Simulation summary

## amorphous SiO2 with 4.1 OH per nm², reaction O-H* + HfCp2Me2 → O-Hf(C5H5)2Me* + CH4 (HfCp2Me2 = bis(cyclopentadienyl)dimethylhafnium) at a full inhibitor layer of acetic acid (bound by AcOH + OH* → C2H3O2* + H2O; 3.4 per nm²), less one molecule per cell,, 1.45 nm² cell, gas at 10 Pa
transition-state theory on HSE06-D3(BJ)//r²SCAN+rVV10 results
remark: not checked against measurements; one patch of a glass that a learned potential made; the slab has a lower form; with estimated vibrations
log10 of the net rate per site in s⁻¹, ignoring competing reactions (150 °C): -0.9
log10 of the net rate per site in s⁻¹, ignoring competing reactions (250 °C): -1.1
log10 of the net rate per site in s⁻¹, ignoring competing reactions (350 °C): -1.2

## amorphous Si3N4 with 4.3 NH2 and 4.3 NH per nm², reaction N-H* + HfCl4 → N-HfCl3* + HCl at a full inhibitor layer of benzenethiol (bound by PhSH + NH2* → C6H5S* + NH3; 3.4 per nm²), 1.16 nm² cell, gas at 10 Pa
transition-state theory on rev-vdW-DF2//r²SCAN+rVV10 results
remark: not checked against measurements; its edge-sharing tetrahedra may be unusually reactive; one patch of a glass that a learned potential made; the slab has a lower form; with estimated vibrations
log10 of the net rate per site in s⁻¹, ignoring competing reactions (150 °C): -17.8
log10 of the net rate per site in s⁻¹, ignoring competing reactions (250 °C): -14.7
log10 of the net rate per site in s⁻¹, ignoring competing reactions (350 °C): -12.7

## a-HfO₂ with an OH site density of 6.7 sites/nm², reaction O-H* + Hf(OtBu)4 → O-Hf(OtBu)3* + tBuOH (Hf(OtBu)4 = tetrakis(tert-butoxo)hafnium) at a full inhibitor layer of acetic acid (bound by AcOH + OH* → C2H3O2* + H2O; 6.7 per nm²), less one molecule per cell,, 1.19 nm² slab cell, gas phase at 10 Pa
transition-state theory on r²SCAN+rVV10 results
remark: not checked against measurements; a higher saddle may lie on the way; a surface atom is drawn up, over an unknown barrier; an unconfirmed saddle; crowded by its periodic images; one patch of a glass that a learned potential made; with estimated vibrations
log10 of the net rate per site in s⁻¹, ignoring competing reactions (150 °C): -7.0
log10 of the net rate per site in s⁻¹, ignoring competing reactions (250 °C): -6.7
log10 of the net rate per site in s⁻¹, ignoring competing reactions (350 °C): -6.5

## clean (0001) surface of ruthenium, reaction Ru(tmm)(CO)3 → Ru(tmm)(CO)3* (between the inhibitors; Ru(tmm)(CO)3 = tricarbonyl(trimethylenemethane)ruthenium) at a full inhibitor layer of isopropanol (bound by iPrOH → C3H7O* + ½ H2; 3.8 per nm²), 1.57 nm² slab cell, gas phase at 10 Pa
transition-state theory on r²SCAN+rVV10 results
remark: not checked against measurements; from a constrained structure, not a true saddle; other bonds change too; the top may be a constrained point on the way into the layer; with estimated vibrations
log10 of the net rate per site in s⁻¹, ignoring competing reactions (150 °C): -7.1
log10 of the net rate per site in s⁻¹, ignoring competing reactions (250 °C): -5.9
log10 of the net rate per site in s⁻¹, ignoring competing reactions (350 °C): -5.0

## clean (110) surface of tungsten, reaction Hf(NMe2)4 → Hf(NMe2)3* + NMe2* (Hf(NMe2)4 = tetrakis(dimethylamido)hafnium) at a full inhibitor layer of (diethylamino)trimethylsilane (bound by SiMe3(NEt2) → SiC7H18N* + ½ H2; 2.0 per nm²), 1.48 nm² slab cell, gas phase at 10 Pa
transition-state theory on rev-vdW-DF2//r²SCAN+rVV10 results
remark: not checked against measurements; an unconfirmed saddle; its electronic state is in doubt; other bonds change too; the inhibitors move aside, over an unknown barrier; the product can fall back, so it assumes a further step that takes 1 s; with estimated vibrations
log10 of the net rate per site in s⁻¹, ignoring competing reactions (150 °C): -32.1
log10 of the net rate per site in s⁻¹, ignoring competing reactions (250 °C): -29.8
log10 of the net rate per site in s⁻¹, ignoring competing reactions (350 °C): -28.1

## a-Al₂O₃ with an OH site density of 7.2 sites/nm², reaction Mo(CO)6 → Mo(CO)5* + CO at a full inhibitor layer of bis(dimethylamino)dimethylsilane (bound by SiMe2(NMe2)2 + H* → SiC4H12N* + C2H7N; 1.8 per nm²), 1.11 nm² slab cell, gas phase at 10 Pa
transition-state theory on rev-vdW-DF2//r²SCAN+rVV10 results
remark: not checked against measurements; one patch of a glass that a learned potential made; the slab has a lower form; with estimated vibrations
log10 of the net rate per site in s⁻¹, ignoring competing reactions (150 °C): -15.8
log10 of the net rate per site in s⁻¹, ignoring competing reactions (250 °C): -13.0
log10 of the net rate per site in s⁻¹, ignoring competing reactions (350 °C): -11.0